Relaxed structures from a DFT study of Ir(acac)3 adsorbed on Ir(211) precovered with 5.5 CH3 per nm²

They can include metastable forms and reference structures, such as a clean host or a free molecule. Learned potentials proposed many of the starting structures, and made any amorphous part.

A slab (C10H30Ir120), relaxed in rev-vdW-DF2 with the first 60 atoms held:
160
Lattice="13.643 0 0 -2.7286 13.3674 0 0 0 25" pbc="T T F"
Ir 6.822 0 6
Ir -0.273 1.337 6
Ir 6.276 2.674 6
Ir -0.819 4.01 6
Ir 5.73 5.347 6
Ir -1.364 6.684 6
Ir 5.184 8.02 6
Ir -1.91 9.357 6
Ir 4.639 10.694 6
Ir -2.456 12.031 6
Ir 2.183 0.446 6.788
Ir 8.732 1.782 6.788
Ir 1.637 3.119 6.788
Ir 8.186 4.456 6.788
Ir 1.091 5.792 6.788
Ir 7.64 7.129 6.788
Ir 0.546 8.466 6.788
Ir 7.094 9.803 6.788
Ir 0 11.139 6.788
Ir 6.549 12.476 6.788
Ir 11.187 0.891 7.575
Ir 4.093 2.228 7.575
Ir 10.642 3.565 7.575
Ir 3.547 4.901 7.575
Ir 10.096 6.238 7.575
Ir 3.002 7.575 7.575
Ir 9.55 8.912 7.575
Ir 2.456 10.248 7.575
Ir 9.004 11.585 7.575
Ir 1.91 12.922 7.575
Ir 0 0 8.363
Ir 6.549 1.337 8.363
Ir -0.546 2.674 8.363
Ir 6.003 4.01 8.363
Ir -1.091 5.347 8.363
Ir 5.457 6.684 8.363
Ir -1.637 8.02 8.363
Ir 4.912 9.357 8.363
Ir -2.183 10.694 8.363
Ir 4.366 12.031 8.363
Ir 9.004 0.446 9.151
Ir 1.91 1.782 9.151
Ir 8.459 3.119 9.151
Ir 1.364 4.456 9.151
Ir 7.913 5.792 9.151
Ir 0.819 7.129 9.151
Ir 7.367 8.466 9.151
Ir 0.273 9.803 9.151
Ir 6.822 11.139 9.151
Ir -0.273 12.476 9.151
Ir 4.366 0.891 9.938
Ir 10.914 2.228 9.938
Ir 3.82 3.565 9.938
Ir 10.369 4.901 9.938
Ir 3.274 6.238 9.938
Ir 9.823 7.575 9.938
Ir 2.729 8.912 9.938
Ir 9.277 10.248 9.938
Ir 2.183 11.585 9.938
Ir 8.732 12.922 9.938
Ir 13.349 1.337 10.715
Ir 6.249 2.667 10.715
Ir 12.809 4.005 10.71
Ir 5.708 5.341 10.716
Ir 12.259 6.677 10.717
Ir 5.157 8.014 10.717
Ir 11.704 9.349 10.722
Ir 4.619 10.694 10.716
Ir 11.155 12.028 10.717
Ir 4.073 13.364 10.709
Ir 2.145 0.443 11.459
Ir 8.706 1.767 11.476
Ir 1.613 3.13 11.482
Ir 8.152 4.443 11.457
Ir 1.066 5.781 11.488
Ir 7.605 7.123 11.464
Ir 0.519 8.454 11.464
Ir 7.07 9.799 11.466
Ir -0.038 11.13 11.457
Ir 6.519 12.48 11.483
Ir 11.174 0.902 12.304
Ir 4.1 2.219 12.297
Ir 10.648 3.572 12.267
Ir 3.551 4.895 12.292
Ir 10.114 6.248 12.27
Ir 3.018 7.589 12.288
Ir 9.566 8.899 12.29
Ir 2.476 10.247 12.266
Ir 9.013 11.602 12.284
Ir 1.913 12.912 12.266
Ir 13.634 0 13.123
Ir 6.551 1.332 13.097
Ir -0.538 2.672 13.098
Ir 5.995 4.019 13.117
Ir 12.546 5.351 13.095
Ir 5.45 6.679 13.146
Ir -1.623 8.024 13.124
Ir 4.918 9.352 13.105
Ir 11.439 10.687 13.134
Ir 4.363 12.022 13.107
Ir 1.883 1.78 13.774
Ir 8.4 3.109 13.756
Ir 7.899 5.781 13.781
Ir 0.824 7.141 13.791
Ir 7.354 8.456 13.788
Ir 0.256 9.809 13.783
Ir 6.82 11.131 13.782
Ir -0.344 12.461 13.763
Ir 8.957 0.421 13.911
Ir 1.337 4.448 13.918
Ir 4.27 0.858 14.51
Ir 10.846 2.235 14.512
Ir 10.248 4.836 14.542
Ir 9.756 7.513 14.548
Ir 2.65 8.956 14.547
Ir 2.047 11.605 14.539
Ir 3.776 3.515 14.552
Ir 3.177 6.243 14.591
Ir 9.145 10.209 14.593
Ir 8.682 12.925 14.555
C 8.362 0.308 15.948
H -0.2 3.603 15.949
C 0.68 4.257 15.931
H 7.458 0.916 16.09
H 5.425 12.627 16.206
H 5.688 2.753 16.326
C 4.909 3.526 16.311
C 10.603 3.785 16.323
H 0.425 5.25 16.326
H 11.658 6.777 16.341
C 10.86 7.53 16.325
C 3.693 9.438 16.298
H 4.087 10.462 16.306
C 1.995 12.737 16.308
C 9.698 13.276 16.345
H 4.356 0.482 16.385
H 12.858 0.918 16.392
H 10.813 2.633 16.385
H 5.381 4.51 16.428
H 4.529 8.735 16.414
H 1.475 3.807 16.541
H 11.304 8.525 16.461
H 10.501 12.538 16.472
H 9.162 0.688 16.6
C 3.303 6.294 16.668
C 8.969 10.142 16.672
H 11.475 4.217 16.836
H 2.988 12.757 16.779
H 9.686 3.86 16.927
H 4.34 6.546 16.945
H 1.24 12.252 16.946
H 8.626 9.155 17.007
H 8.262 10.906 17.023
H 4.191 3.347 17.131
H 3.043 5.313 17.081
H 2.621 7.05 17.078
H 10.131 7.323 17.127
H 2.968 9.31 17.12
H 9.968 10.346 17.092
H 8.941 13.151 17.14

A slab (C10H30Ir120), relaxed in rev-vdW-DF2 with the first 60 atoms held:
160
Lattice="13.643 0 0 -2.7286 13.3674 0 0 0 25" pbc="T T F"
Ir 6.822 0 6
Ir -0.273 1.337 6
Ir 6.276 2.674 6
Ir -0.819 4.01 6
Ir 5.73 5.347 6
Ir -1.364 6.684 6
Ir 5.184 8.02 6
Ir -1.91 9.357 6
Ir 4.639 10.694 6
Ir -2.456 12.031 6
Ir 2.183 0.446 6.788
Ir 8.732 1.782 6.788
Ir 1.637 3.119 6.788
Ir 8.186 4.456 6.788
Ir 1.091 5.792 6.788
Ir 7.64 7.129 6.788
Ir 0.546 8.466 6.788
Ir 7.094 9.803 6.788
Ir 0 11.139 6.788
Ir 6.549 12.476 6.788
Ir 11.187 0.891 7.575
Ir 4.093 2.228 7.575
Ir 10.642 3.565 7.575
Ir 3.547 4.901 7.575
Ir 10.096 6.238 7.575
Ir 3.002 7.575 7.575
Ir 9.55 8.912 7.575
Ir 2.456 10.248 7.575
Ir 9.004 11.585 7.575
Ir 1.91 12.922 7.575
Ir 0 0 8.363
Ir 6.549 1.337 8.363
Ir -0.546 2.674 8.363
Ir 6.003 4.01 8.363
Ir -1.091 5.347 8.363
Ir 5.457 6.684 8.363
Ir -1.637 8.02 8.363
Ir 4.912 9.357 8.363
Ir -2.183 10.694 8.363
Ir 4.366 12.031 8.363
Ir 9.004 0.446 9.151
Ir 1.91 1.782 9.151
Ir 8.459 3.119 9.151
Ir 1.364 4.456 9.151
Ir 7.913 5.792 9.151
Ir 0.819 7.129 9.151
Ir 7.367 8.466 9.151
Ir 0.273 9.803 9.151
Ir 6.822 11.139 9.151
Ir -0.273 12.476 9.151
Ir 4.366 0.891 9.938
Ir 10.914 2.228 9.938
Ir 3.82 3.565 9.938
Ir 10.369 4.901 9.938
Ir 3.274 6.238 9.938
Ir 9.823 7.575 9.938
Ir 2.729 8.912 9.938
Ir 9.277 10.248 9.938
Ir 2.183 11.585 9.938
Ir 8.732 12.922 9.938
Ir 13.353 1.336 10.711
Ir 6.249 2.666 10.716
Ir 12.804 4.009 10.71
Ir 5.699 5.341 10.721
Ir 12.254 6.683 10.721
Ir 5.158 8.019 10.717
Ir 11.706 9.349 10.726
Ir 4.625 10.697 10.712
Ir 11.159 12.026 10.717
Ir 4.073 13.364 10.711
Ir 2.148 0.434 11.458
Ir 8.706 1.769 11.475
Ir 1.61 3.119 11.458
Ir 8.151 4.446 11.459
Ir 1.069 5.796 11.463
Ir 7.606 7.126 11.461
Ir 0.512 8.472 11.486
Ir 7.067 9.801 11.467
Ir -0.036 11.123 11.482
Ir 6.518 12.484 11.485
Ir 11.197 0.887 12.267
Ir 4.1 2.218 12.301
Ir 10.651 3.559 12.264
Ir 3.562 4.897 12.288
Ir 10.106 6.229 12.302
Ir 3.014 7.597 12.285
Ir 9.566 8.905 12.294
Ir 2.464 10.243 12.268
Ir 9.01 11.601 12.284
Ir 1.913 12.911 12.265
Ir 13.635 0.007 13.122
Ir 6.552 1.335 13.096
Ir -0.541 2.678 13.129
Ir 5.999 4.021 13.121
Ir -1.072 5.35 13.11
Ir 5.444 6.688 13.141
Ir 12.003 8.021 13.12
Ir 4.911 9.36 13.113
Ir 11.433 10.69 13.112
Ir 4.363 12.025 13.108
Ir 1.876 1.787 13.778
Ir 8.404 3.118 13.761
Ir 1.354 4.458 13.789
Ir 7.875 5.793 13.78
Ir 0.817 7.128 13.782
Ir 7.352 8.461 13.787
Ir 6.809 11.143 13.778
Ir -0.335 12.478 13.763
Ir 8.975 0.448 13.909
Ir 0.243 9.807 13.908
Ir 4.274 0.873 14.513
Ir 10.814 2.265 14.531
Ir 10.284 4.88 14.507
Ir 2.679 8.94 14.549
Ir 2.079 11.627 14.535
Ir 8.685 12.945 14.549
Ir 3.748 3.528 14.55
Ir 3.143 6.221 14.593
Ir 9.722 7.527 14.561
Ir 9.135 10.228 14.595
C 8.384 0.328 15.951
C -0.333 9.685 15.951
H 7.573 1.047 16.132
H -1.28 10.226 16.083
H -0.468 8.628 16.218
H 5.304 12.674 16.154
C 10.903 3.417 16.286
C 4.839 3.605 16.333
C 3.689 9.347 16.332
C 2.044 12.769 16.302
C 9.708 13.325 16.33
H 4.393 0.511 16.383
H 12.867 0.967 16.363
H 5.629 2.844 16.372
H 10.487 4.505 16.388
H 5.294 4.598 16.448
H 4.118 10.357 16.359
H 11.469 6.834 16.502
C 10.583 7.484 16.463
H 4.495 8.614 16.473
H 10.513 12.588 16.461
H 9.231 0.556 16.613
H 0.437 10.126 16.598
H 11.934 3.483 16.661
C 2.966 6.218 16.674
C 8.847 10.226 16.666
H 10.871 8.5 16.754
H 3.041 12.806 16.762
H 10.232 2.9 16.991
H 2.619 5.237 17.024
H 2.263 6.989 17.012
H 8.503 9.24 17.002
H 8.112 10.984 16.967
H 1.302 12.281 16.954
H 4.104 3.428 17.136
H 3.966 6.426 17.09
H 2.932 9.237 17.127
H 9.818 10.459 17.135
H 8.955 13.206 17.129
H 9.809 7.103 17.151

A slab (C10H30Ir120), relaxed in rev-vdW-DF2 with the first 60 atoms held:
160
Lattice="13.643 0 0 -2.7286 13.3674 0 0 0 25" pbc="T T F"
Ir 6.822 0 6
Ir -0.273 1.337 6
Ir 6.276 2.674 6
Ir -0.819 4.01 6
Ir 5.73 5.347 6
Ir -1.364 6.684 6
Ir 5.184 8.02 6
Ir -1.91 9.357 6
Ir 4.639 10.694 6
Ir -2.456 12.031 6
Ir 2.183 0.446 6.788
Ir 8.732 1.782 6.788
Ir 1.637 3.119 6.788
Ir 8.186 4.456 6.788
Ir 1.091 5.792 6.788
Ir 7.64 7.129 6.788
Ir 0.546 8.466 6.788
Ir 7.094 9.803 6.788
Ir 0 11.139 6.788
Ir 6.549 12.476 6.788
Ir 11.187 0.891 7.575
Ir 4.093 2.228 7.575
Ir 10.642 3.565 7.575
Ir 3.547 4.901 7.575
Ir 10.096 6.238 7.575
Ir 3.002 7.575 7.575
Ir 9.55 8.912 7.575
Ir 2.456 10.248 7.575
Ir 9.004 11.585 7.575
Ir 1.91 12.922 7.575
Ir 0 0 8.363
Ir 6.549 1.337 8.363
Ir -0.546 2.674 8.363
Ir 6.003 4.01 8.363
Ir -1.091 5.347 8.363
Ir 5.457 6.684 8.363
Ir -1.637 8.02 8.363
Ir 4.912 9.357 8.363
Ir -2.183 10.694 8.363
Ir 4.366 12.031 8.363
Ir 9.004 0.446 9.151
Ir 1.91 1.782 9.151
Ir 8.459 3.119 9.151
Ir 1.364 4.456 9.151
Ir 7.913 5.792 9.151
Ir 0.819 7.129 9.151
Ir 7.367 8.466 9.151
Ir 0.273 9.803 9.151
Ir 6.822 11.139 9.151
Ir -0.273 12.476 9.151
Ir 4.366 0.891 9.938
Ir 10.914 2.228 9.938
Ir 3.82 3.565 9.938
Ir 10.369 4.901 9.938
Ir 3.274 6.238 9.938
Ir 9.823 7.575 9.938
Ir 2.729 8.912 9.938
Ir 9.277 10.248 9.938
Ir 2.183 11.585 9.938
Ir 8.732 12.922 9.938
Ir 13.348 1.335 10.714
Ir 6.249 2.665 10.716
Ir 12.805 4.005 10.71
Ir 5.7 5.34 10.721
Ir 12.257 6.682 10.719
Ir 5.158 8.018 10.718
Ir 11.707 9.35 10.724
Ir 4.626 10.696 10.713
Ir 11.157 12.026 10.718
Ir 4.073 13.362 10.71
Ir 2.146 0.433 11.459
Ir 8.706 1.766 11.476
Ir 1.615 3.12 11.457
Ir 8.153 4.443 11.457
Ir 1.065 5.795 11.465
Ir 7.606 7.123 11.464
Ir 0.514 8.471 11.486
Ir 7.069 9.798 11.467
Ir -0.036 11.122 11.482
Ir 6.519 12.481 11.483
Ir 11.178 0.901 12.301
Ir 4.101 2.216 12.3
Ir 10.649 3.573 12.264
Ir 3.565 4.895 12.288
Ir 10.114 6.247 12.271
Ir 3.014 7.595 12.285
Ir 9.565 8.902 12.294
Ir 2.465 10.241 12.268
Ir 9.012 11.6 12.286
Ir 1.911 12.908 12.264
Ir 13.634 0.006 13.122
Ir 6.553 1.331 13.097
Ir -0.526 2.685 13.124
Ir 6.001 4.018 13.119
Ir -1.085 5.351 13.112
Ir 5.448 6.684 13.138
Ir 12.003 8.019 13.119
Ir 4.912 9.354 13.113
Ir 11.433 10.69 13.112
Ir 4.361 12.019 13.11
Ir 1.878 1.787 13.777
Ir 8.404 3.108 13.76
Ir 1.356 4.457 13.788
Ir 7.897 5.777 13.782
Ir 0.818 7.129 13.784
Ir 7.353 8.452 13.788
Ir 6.813 11.134 13.778
Ir -0.335 12.476 13.764
Ir 8.961 0.425 13.908
Ir 0.242 9.805 13.908
Ir 4.276 0.871 14.514
Ir 10.856 2.235 14.51
Ir 3.75 3.527 14.549
Ir 10.258 4.834 14.529
Ir 2.677 8.938 14.549
Ir 2.077 11.624 14.534
Ir 3.144 6.219 14.595
Ir 9.729 7.507 14.558
Ir 9.14 10.212 14.595
Ir 8.685 12.925 14.553
C -0.338 9.679 15.95
C 8.379 0.321 15.95
H 7.488 0.947 16.099
H -1.299 10.197 16.075
H -0.447 8.621 16.223
H 5.422 12.643 16.205
C 4.848 3.605 16.328
C 10.805 3.809 16.283
C 3.683 9.345 16.335
C 2.045 12.763 16.302
C 9.715 13.261 16.338
H 4.412 0.51 16.383
H 12.878 0.901 16.383
H 10.92 2.646 16.38
H 5.643 2.848 16.363
H 5.298 4.6 16.444
C 10.613 7.42 16.449
H 4.11 10.356 16.365
H 11.505 6.779 16.469
H 4.489 8.612 16.477
H 10.519 12.522 16.46
H 9.19 0.682 16.598
H 0.418 10.143 16.596
H 11.759 4.197 16.668
C 2.967 6.211 16.675
C 8.86 10.162 16.667
H 10.892 8.436 16.751
H 3.043 12.787 16.763
H 9.971 3.976 16.984
H 2.623 5.229 17.024
H 2.262 6.98 17.016
H 8.519 9.171 16.993
H 8.124 10.915 16.978
H 1.298 12.283 16.953
H 4.117 3.422 17.134
H 3.967 6.421 17.091
H 9.851 7.019 17.139
H 2.923 9.233 17.128
H 9.832 10.39 17.136
H 8.963 13.133 17.136

A slab (C10H30Ir120), relaxed in rev-vdW-DF2 with the first 60 atoms held:
160
Lattice="13.643 0 0 -2.7286 13.3674 0 0 0 25" pbc="T T F"
Ir 6.822 0 6
Ir -0.273 1.337 6
Ir 6.276 2.674 6
Ir -0.819 4.01 6
Ir 5.73 5.347 6
Ir -1.364 6.684 6
Ir 5.184 8.02 6
Ir -1.91 9.357 6
Ir 4.639 10.694 6
Ir -2.456 12.031 6
Ir 2.183 0.446 6.788
Ir 8.732 1.782 6.788
Ir 1.637 3.119 6.788
Ir 8.186 4.456 6.788
Ir 1.091 5.792 6.788
Ir 7.64 7.129 6.788
Ir 0.546 8.466 6.788
Ir 7.094 9.803 6.788
Ir 0 11.139 6.788
Ir 6.549 12.476 6.788
Ir 11.187 0.891 7.575
Ir 4.093 2.228 7.575
Ir 10.642 3.565 7.575
Ir 3.547 4.901 7.575
Ir 10.096 6.238 7.575
Ir 3.002 7.575 7.575
Ir 9.55 8.912 7.575
Ir 2.456 10.248 7.575
Ir 9.004 11.585 7.575
Ir 1.91 12.922 7.575
Ir 0 0 8.363
Ir 6.549 1.337 8.363
Ir -0.546 2.674 8.363
Ir 6.003 4.01 8.363
Ir -1.091 5.347 8.363
Ir 5.457 6.684 8.363
Ir -1.637 8.02 8.363
Ir 4.912 9.357 8.363
Ir -2.183 10.694 8.363
Ir 4.366 12.031 8.363
Ir 9.004 0.446 9.151
Ir 1.91 1.782 9.151
Ir 8.459 3.119 9.151
Ir 1.364 4.456 9.151
Ir 7.913 5.792 9.151
Ir 0.819 7.129 9.151
Ir 7.367 8.466 9.151
Ir 0.273 9.803 9.151
Ir 6.822 11.139 9.151
Ir -0.273 12.476 9.151
Ir 4.366 0.891 9.938
Ir 10.914 2.228 9.938
Ir 3.82 3.565 9.938
Ir 10.369 4.901 9.938
Ir 3.274 6.238 9.938
Ir 9.823 7.575 9.938
Ir 2.729 8.912 9.938
Ir 9.277 10.248 9.938
Ir 2.183 11.585 9.938
Ir 8.732 12.922 9.938
Ir 13.352 1.334 10.718
Ir 6.26 2.665 10.709
Ir 12.807 4 10.712
Ir 5.702 5.34 10.718
Ir 12.257 6.677 10.714
Ir 5.156 8.016 10.72
Ir 11.703 9.352 10.722
Ir 4.615 10.693 10.719
Ir 11.156 12.03 10.722
Ir 4.074 13.361 10.71
Ir 2.145 0.445 11.48
Ir 8.7 1.763 11.48
Ir 1.616 3.105 11.482
Ir 8.154 4.442 11.457
Ir 1.066 5.782 11.464
Ir 7.606 7.121 11.463
Ir 0.52 8.457 11.458
Ir 7.069 9.799 11.466
Ir -0.041 11.134 11.463
Ir 6.525 12.479 11.481
Ir 11.178 0.901 12.307
Ir 4.095 2.238 12.268
Ir 10.647 3.565 12.267
Ir 3.562 4.89 12.282
Ir 10.117 6.245 12.269
Ir 3.018 7.589 12.289
Ir 9.562 8.9 12.289
Ir 2.462 10.261 12.303
Ir 9.015 11.598 12.285
Ir 1.907 12.931 12.266
Ir 6.536 1.336 13.104
Ir -0.532 2.681 13.104
Ir 5.999 4.012 13.116
Ir -1.085 5.346 13.112
Ir 5.45 6.68 13.139
Ir -1.629 8.02 13.121
Ir 4.917 9.351 13.112
Ir 11.44 10.686 13.14
Ir 4.374 12.03 13.102
Ir 10.896 13.364 13.121
Ir 8.402 3.114 13.761
Ir 1.362 4.459 13.781
Ir 7.904 5.78 13.784
Ir 0.812 7.126 13.787
Ir 7.348 8.448 13.785
Ir 0.244 9.785 13.782
Ir 6.818 11.132 13.779
Ir -0.332 12.448 13.764
Ir 8.956 0.425 13.907
Ir 1.889 1.778 13.899
Ir 4.283 0.814 14.535
Ir 10.854 2.233 14.514
Ir 3.799 3.53 14.548
Ir 10.259 4.836 14.535
Ir 9.76 7.512 14.546
Ir 2.087 11.568 14.516
Ir 3.148 6.206 14.596
Ir 2.647 8.919 14.55
Ir 9.145 10.199 14.592
Ir 8.657 12.914 14.564
C 8.349 0.34 15.943
C 1.347 1.719 15.954
H 7.577 1.102 16.117
H 0.401 2.262 16.077
H 5.213 12.708 16.153
H 1.218 0.671 16.258
H 5.699 2.806 16.341
C 4.916 3.574 16.315
C 10.778 3.817 16.296
H 11.704 6.829 16.311
C 10.873 7.546 16.317
C 3.685 9.28 16.33
C 1.934 13.124 16.309
H 10.88 2.654 16.386
H 5.379 4.563 16.434
H 4.5 8.552 16.439
H 4.105 10.294 16.372
H 2.024 11.955 16.389
H 11.273 8.557 16.47
C 9.419 13.158 16.486
H 9.204 0.531 16.605
H 2.119 2.19 16.578
H 10.298 12.514 16.632
H 12.43 0.83 16.693
H 11.729 4.199 16.696
C 2.98 6.144 16.675
C 8.834 10.034 16.653
H 5.584 0.117 16.788
H 8.542 9.017 16.941
H 1.046 13.282 16.942
H 9.937 3.987 16.988
H 2.638 5.157 17.016
H 2.273 6.908 17.024
H 8.048 10.732 16.973
H 4.19 3.396 17.128
H 3.98 6.348 17.092
H 10.161 7.291 17.12
H 2.944 9.145 17.135
H 9.785 10.297 17.146
H 8.614 12.847 17.171

A slab (C25H51Ir121O6), relaxed in rev-vdW-DF2 with the first 60 atoms held:
203
Lattice="13.643 0 0 -2.7286 13.3674 0 0 0 32.5" pbc="T T F"
Ir 6.822 0 6
Ir -0.273 1.337 6
Ir 6.276 2.674 6
Ir -0.819 4.01 6
Ir 5.73 5.347 6
Ir -1.364 6.684 6
Ir 5.184 8.02 6
Ir -1.91 9.357 6
Ir 4.639 10.694 6
Ir -2.456 12.031 6
Ir 2.183 0.446 6.788
Ir 8.732 1.782 6.788
Ir 1.637 3.119 6.788
Ir 8.186 4.456 6.788
Ir 1.091 5.792 6.788
Ir 7.64 7.129 6.788
Ir 0.546 8.466 6.788
Ir 7.094 9.803 6.788
Ir 0 11.139 6.788
Ir 6.549 12.476 6.788
Ir 11.187 0.891 7.575
Ir 4.093 2.228 7.575
Ir 10.642 3.565 7.575
Ir 3.547 4.901 7.575
Ir 10.096 6.238 7.575
Ir 3.002 7.575 7.575
Ir 9.55 8.912 7.575
Ir 2.456 10.248 7.575
Ir 9.004 11.585 7.575
Ir 1.91 12.922 7.575
Ir 0 0 8.363
Ir 6.549 1.337 8.363
Ir -0.546 2.674 8.363
Ir 6.003 4.01 8.363
Ir -1.091 5.347 8.363
Ir 5.457 6.684 8.363
Ir -1.637 8.02 8.363
Ir 4.912 9.357 8.363
Ir -2.183 10.694 8.363
Ir 4.366 12.031 8.363
Ir 9.004 0.446 9.151
Ir 1.91 1.782 9.151
Ir 8.459 3.119 9.151
Ir 1.364 4.456 9.151
Ir 7.913 5.792 9.151
Ir 0.819 7.129 9.151
Ir 7.367 8.466 9.151
Ir 0.273 9.803 9.151
Ir 6.822 11.139 9.151
Ir -0.273 12.476 9.151
Ir 4.366 0.891 9.938
Ir 10.914 2.228 9.938
Ir 3.82 3.565 9.938
Ir 10.369 4.901 9.938
Ir 3.274 6.238 9.938
Ir 9.823 7.575 9.938
Ir 2.729 8.912 9.938
Ir 9.277 10.248 9.938
Ir 2.183 11.585 9.938
Ir 8.732 12.922 9.938
Ir 13.35 1.337 10.716
Ir 6.249 2.667 10.715
Ir 12.809 4.006 10.712
Ir 5.708 5.341 10.716
Ir 12.258 6.678 10.72
Ir 5.158 8.014 10.716
Ir 11.703 9.349 10.725
Ir 4.62 10.694 10.714
Ir 11.155 12.028 10.719
Ir 4.073 13.364 10.708
Ir 2.145 0.443 11.46
Ir 8.705 1.766 11.474
Ir 1.613 3.131 11.483
Ir 8.152 4.443 11.456
Ir 1.068 5.781 11.487
Ir 7.606 7.123 11.463
Ir 0.517 8.454 11.463
Ir 7.07 9.798 11.467
Ir -0.038 11.13 11.456
Ir 6.52 12.48 11.482
Ir 11.176 0.902 12.302
Ir 4.098 2.218 12.298
Ir 10.648 3.574 12.268
Ir 3.551 4.895 12.294
Ir 10.115 6.248 12.272
Ir 3.018 7.59 12.287
Ir 9.568 8.901 12.293
Ir 2.476 10.245 12.26
Ir 9.015 11.598 12.286
Ir 1.911 12.912 12.266
Ir 13.634 0 13.127
Ir 6.549 1.332 13.096
Ir -0.536 2.673 13.101
Ir 5.994 4.019 13.117
Ir 12.547 5.355 13.096
Ir 5.449 6.68 13.145
Ir -1.625 8.025 13.138
Ir 4.921 9.352 13.102
Ir 11.441 10.686 13.137
Ir 4.362 12.022 13.104
Ir 1.884 1.782 13.778
Ir 8.398 3.107 13.755
Ir 7.893 5.778 13.778
Ir 0.83 7.144 13.79
Ir 7.354 8.456 13.788
Ir 0.261 9.811 13.78
Ir 6.817 11.133 13.78
Ir -0.343 12.462 13.766
Ir 8.956 0.423 13.904
Ir 1.338 4.455 13.919
Ir 4.273 0.854 14.517
Ir 10.844 2.234 14.509
Ir 10.248 4.834 14.537
Ir 2.666 8.963 14.547
Ir 2.051 11.604 14.534
Ir 3.779 3.514 14.555
Ir 3.185 6.248 14.593
Ir 9.727 7.506 14.556
Ir 9.142 10.212 14.598
Ir 8.676 12.925 14.553
C 8.364 0.313 15.94
C 0.668 4.325 15.931
H -0.121 3.564 15.988
H 7.472 0.937 16.09
H 4.183 10.494 16.22
H 5.405 12.635 16.19
H 5.693 2.719 16.318
C 4.934 3.512 16.301
C 10.62 3.782 16.319
H 0.276 5.301 16.252
C 3.751 9.486 16.271
C 2.017 12.739 16.287
H 4.335 0.47 16.387
H 12.786 0.936 16.415
H 10.802 2.626 16.386
H 5.433 4.485 16.401
H 4.564 8.759 16.397
C 9.657 13.282 16.36
H 11.441 6.725 16.498
C 10.587 7.414 16.455
H 10.482 12.569 16.497
H 9.175 0.67 16.592
H 1.504 4.034 16.578
C 3.418 6.319 16.66
H 0.992 8.397 16.727
H 10.92 8.421 16.733
C 8.915 10.179 16.677
H 3.013 12.78 16.75
H 11.506 4.201 16.818
H -0.575 9.21 16.819
H 9.712 3.88 16.933
H 4.48 6.524 16.879
H 1.286 12.23 16.936
H 1.813 1.258 16.954
H 8.583 9.19 17.017
H 8.184 10.934 17
H 4.224 3.36 17.133
H 3.138 5.353 17.099
H 2.803 7.11 17.107
H 9.798 7.073 17.146
H 3.053 9.435 17.125
H 9.899 10.414 17.119
H 8.895 13.131 17.145
C 0.131 8.594 17.392
H -0.325 7.624 17.635
C 1.657 1.541 18.011
H 0.654 1.973 18.107
H 2.411 2.302 18.258
H 7.695 0.014 18.575
C 0.575 9.317 18.627
O 0.455 10.6 18.57
C 1.844 0.342 18.898
H 5.19 11.676 19.004
O 0.342 13.335 19.022
H 13.403 0.164 19.237
C 4.971 12.671 19.418
O 2.736 11.962 19.463
C -2.001 13.098 19.487
H 1.147 7.5 19.552
C 1.091 8.578 19.704
C 3.62 12.665 20.08
H 5.766 12.969 20.113
Ir 0.86 11.758 20.162
H 10.076 10.521 20.271
C -2.024 11.996 20.357
H 9.478 12.155 20.661
O -1 11.362 20.811
C 10.299 11.447 20.827
C 1.53 9.051 20.95
C 6.144 0.048 21.249
O 1.504 10.273 21.352
H 7.008 0.593 21.624
H 2.069 7.054 21.603
O 1.104 12.982 21.738
H 10.359 11.186 21.891
C 4.958 0.185 21.987
C 2.081 8.088 21.966
H 3.115 8.371 22.215
H 1.495 8.156 22.894
H 4.187 1.865 23.067
C 4.933 1.068 23.206
H 5.91 1.521 23.408
H 4.617 0.479 24.08
